DFT results

zinc tin oxide (Zn₂Sn₃O₈) (C2/m, No. 12), conduction-band electrons
functional: HSE06 + spin-orbit coupling
Seebeck coefficient α for a doping density of 1e+18/cm³ at 900 K: -465 μV/K
Seebeck coefficient α for a doping density of 1e+19/cm³ at 900 K: -271 μV/K
Seebeck coefficient α for a doping density of 1e+20/cm³ at 900 K: -106 μV/K

neighborite (sodium magnesium fluoride), holes
functional: r2SCAN + spin-orbit coupling
remark: The holes are so heavy that they may hop rather than move in bands, which the calculation assumes
Seebeck coefficient α for a doping density of 1e+18/cm³ at 900 K: 978 μV/K
Seebeck coefficient α for a doping density of 1e+19/cm³ at 900 K: 780 μV/K
Seebeck coefficient α for a doping density of 1e+20/cm³ at 900 K: 581 μV/K
Seebeck coefficient α for a doping density of 1e+21/cm³ at 900 K: 383 μV/K

hafnium diphosphide (HfP₂) (Pnma, No. 62), conduction-band electrons
functional: HSE06 + spin-orbit coupling
Seebeck coefficient α for a doping density of 1e+18/cm³ at 900 K: 0 μV/K
Seebeck coefficient α for a doping density of 1e+19/cm³ at 900 K: 0 μV/K
Seebeck coefficient α for a doping density of 1e+20/cm³ at 900 K: -2 μV/K
Seebeck coefficient α for a doping density of 1e+21/cm³ at 900 K: -29 μV/K

lanthanum rhodium oxide (La₃RhO₆) (R3̄, No. 148), holes
functional: HSE06 + spin-orbit coupling
remark: The holes are so heavy that they may hop rather than move in bands, which the calculation assumes
Seebeck coefficient α for a doping density of 1e+18/cm³ at 900 K: 810 μV/K
Seebeck coefficient α for a doping density of 1e+19/cm³ at 900 K: 612 μV/K
Seebeck coefficient α for a doping density of 1e+20/cm³ at 900 K: 414 μV/K
Seebeck coefficient α for a doping density of 1e+21/cm³ at 900 K: 217 μV/K

zinc metavanadate (ZnV₂O₆) (Pbcn, No. 60), conduction-band electrons
functional: r2SCAN + spin-orbit coupling
remark: The electrons are so heavy that they may hop rather than move in bands, which the calculation assumes
Seebeck coefficient α for a doping density of 1e+18/cm³ at 900 K: -851 μV/K
Seebeck coefficient α for a doping density of 1e+19/cm³ at 900 K: -653 μV/K
Seebeck coefficient α for a doping density of 1e+20/cm³ at 900 K: -455 μV/K
Seebeck coefficient α for a doping density of 1e+21/cm³ at 900 K: -259 μV/K

tungsten dichloride dioxide (WO₂Cl₂) (Pmc2₁, No. 26), conduction-band electrons
functional: r2SCAN + spin-orbit coupling
Seebeck coefficient α for a doping density of 1e+18/cm³ at 900 K: -637 μV/K
Seebeck coefficient α for a doping density of 1e+19/cm³ at 900 K: -439 μV/K
Seebeck coefficient α for a doping density of 1e+20/cm³ at 900 K: -243 μV/K
Seebeck coefficient α for a doping density of 1e+21/cm³ at 900 K: -90 μV/K

Na(CH₄ON₂)Cl·H₂O (C2, No. 5), conduction-band electrons
functional: r2SCAN + spin-orbit coupling
Seebeck coefficient α for a doping density of 1e+18/cm³ at 900 K: -566 μV/K
Seebeck coefficient α for a doping density of 1e+19/cm³ at 900 K: -369 μV/K
Seebeck coefficient α for a doping density of 1e+20/cm³ at 900 K: -182 μV/K

BaLa2ZnS5 (I4/mcm), holes
functional: r2SCAN + spin-orbit coupling
Seebeck coefficient α for a doping density of 1e+18/cm³ at 900 K: 703 μV/K
Seebeck coefficient α for a doping density of 1e+19/cm³ at 900 K: 505 μV/K
Seebeck coefficient α for a doping density of 1e+20/cm³ at 900 K: 310 μV/K
Seebeck coefficient α for a doping density of 1e+21/cm³ at 900 K: 134 μV/K

lanthanum diselenide (LaSe₂) (P2₁/c, No. 14), conduction-band electrons
functional: HSE06 + spin-orbit coupling
Seebeck coefficient α for a doping density of 1e+18/cm³ at 900 K: -21 μV/K
Seebeck coefficient α for a doping density of 1e+19/cm³ at 900 K: -295 μV/K
Seebeck coefficient α for a doping density of 1e+20/cm³ at 900 K: -142 μV/K

ordered Hg₀.₅Cd₀.₅S (P3m1, No. 156), conduction-band electrons
functional: r2SCAN + spin-orbit coupling
remark: The undoped crystal's own electrons and holes change the coefficient by 10 μV/K or more up to 10¹⁸ per cm³ at 900 K, and the second set's often at heavier doping and lower temperature too. Those values hang on the gap, and on giving electrons and holes the same relaxation time. r2SCAN usually makes a gap too narrow. HSE06 gives these bands a gap of 1.17 eV
Seebeck coefficient α for a doping density of 1e+18/cm³ at 900 K: -277 μV/K
Seebeck coefficient α for a doping density of 1e+19/cm³ at 900 K: -163 μV/K

magnesium zirconium nitride (MgZrN₂) (I4₁/amd, No. 141), holes
functional: r2SCAN + spin-orbit coupling
remark: The undoped crystal's own electrons and holes change the coefficient by 10 μV/K or more up to 10¹⁸ per cm³ at 900 K, and the second set's often at heavier doping and lower temperature too. Those values hang on the gap, and on giving electrons and holes the same relaxation time. r2SCAN usually makes a gap too narrow. HSE06 gives these bands a gap of 1.57 eV
Seebeck coefficient α for a doping density of 1e+18/cm³ at 900 K: 631 μV/K
Seebeck coefficient α for a doping density of 1e+19/cm³ at 900 K: 508 μV/K
Seebeck coefficient α for a doping density of 1e+20/cm³ at 900 K: 316 μV/K
Seebeck coefficient α for a doping density of 1e+21/cm³ at 900 K: 152 μV/K

kappa-alumina, holes
functional: HSE06 + spin-orbit coupling
remark: The holes are so heavy that they may hop rather than move in bands, which the calculation assumes
Seebeck coefficient α for a doping density of 1e+18/cm³ at 900 K: 860 μV/K
Seebeck coefficient α for a doping density of 1e+19/cm³ at 900 K: 662 μV/K
Seebeck coefficient α for a doping density of 1e+20/cm³ at 900 K: 463 μV/K
Seebeck coefficient α for a doping density of 1e+21/cm³ at 900 K: 264 μV/K

InAlN2 (Pna21), holes
functional: r2SCAN + spin-orbit coupling
Seebeck coefficient α for a doping density of 1e+18/cm³ at 900 K: 826 μV/K
Seebeck coefficient α for a doping density of 1e+19/cm³ at 900 K: 628 μV/K
Seebeck coefficient α for a doping density of 1e+20/cm³ at 900 K: 430 μV/K
Seebeck coefficient α for a doping density of 1e+21/cm³ at 900 K: 238 μV/K

La3SnO6 (R-3), holes
functional: r2SCAN + spin-orbit coupling
remark: The holes are so heavy that they may hop rather than move in bands, which the calculation assumes
Seebeck coefficient α for a doping density of 1e+18/cm³ at 900 K: 751 μV/K
Seebeck coefficient α for a doping density of 1e+19/cm³ at 900 K: 552 μV/K
Seebeck coefficient α for a doping density of 1e+20/cm³ at 900 K: 353 μV/K
Seebeck coefficient α for a doping density of 1e+21/cm³ at 900 K: 141 μV/K

silver copper aluminum selenide (AgCuAl₂Se₄) (I4̄2m, No. 121), holes
functional: r2SCAN + spin-orbit coupling
remark: The undoped crystal's own electrons and holes change the coefficient by 10 μV/K or more up to 10¹⁸ per cm³ at 900 K, and the second set's often at heavier doping and lower temperature too. Those values hang on the gap, and on giving electrons and holes the same relaxation time. r2SCAN usually makes a gap too narrow. HSE06 gives these bands a gap of 1.68 eV
Seebeck coefficient α for a doping density of 1e+18/cm³ at 900 K: 690 μV/K
Seebeck coefficient α for a doping density of 1e+19/cm³ at 900 K: 553 μV/K
Seebeck coefficient α for a doping density of 1e+20/cm³ at 900 K: 358 μV/K
Seebeck coefficient α for a doping density of 1e+21/cm³ at 900 K: 179 μV/K

κ-aluminum fluoride, holes
functional: HSE06 + spin-orbit coupling
Seebeck coefficient α for a doping density of 1e+18/cm³ at 900 K: 850 μV/K
Seebeck coefficient α for a doping density of 1e+19/cm³ at 900 K: 652 μV/K
Seebeck coefficient α for a doping density of 1e+20/cm³ at 900 K: 453 μV/K
Seebeck coefficient α for a doping density of 1e+21/cm³ at 900 K: 255 μV/K